Calculated properties

Mg2Sc3Pd4 in P-3m1; PBEsol; calculated electronic band gap 0.00 eV
Cr4Fe5 in I4/mmm; PBEsol; volume 10.9 Å3/atom